Compound; Symmetry; Method; Result; experimental value
bismuth trisulfide (Bi₂S₃); C2/m; r2SCAN and r2SCAN+rVV10; "electronic permittivity 10.5; ionic permittivity 37.1; refractive index 3.24; birefringence 0.749; reflectance below the gap 0.279; electronic polarisability 24.5 Å³ per formula unit"; Bi2S3 (orthorhombic, Pnma): electronic permittivity = 10.9
C₂H₃InO₅; I4̄2d; r2SCAN and r2SCAN+rVV10; "electronic permittivity 2.64; ionic permittivity 3.02; refractive index 1.63; birefringence 0.038; reflectance below the gap 0.057; electronic polarisability 9.82 Å³ per formula unit"; -
MgCrTi(PO₄)₃; R3c; HSE; "electronic permittivity 3.13; refractive index 1.77; birefringence 0.005; reflectance below the gap 0.077; electronic polarisability 21.2 Å³ per formula unit"; -
Gd(SeO₃)Cl; Pnma; r2SCAN and HSE06; "electronic permittivity 3.09; ionic permittivity 5.56; refractive index 1.76; birefringence 0.099; reflectance below the gap 0.075; electronic polarisability 11.3 Å³ per formula unit"; -
Ca3Ga3TaSi2O14; P321; r²SCAN; "electronic permittivity 3.27; ionic permittivity 20.4; refractive index 1.81; birefringence 0.068; reflectance below the gap 0.083; electronic polarisability 29.2 Å³ per formula unit"; -
BaCo₂(PO₄)₂; P2₁/c; HSE; "electronic permittivity 2.71; refractive index 1.65; birefringence 0.038; reflectance below the gap 0.060; electronic polarisability 16.2 Å³ per formula unit"; -
Mg2Al3CrS8; R-3m; HSE; "electronic permittivity 5.41; refractive index 2.33; birefringence 0.095; reflectance below the gap 0.159; electronic polarisability 37.5 Å³ per formula unit"; -
Sc₂Se₂S; C2/m; HSE; "electronic permittivity 7.29; refractive index 2.70; birefringence 0.108; reflectance below the gap 0.211; electronic polarisability 18.7 Å³ per formula unit"; -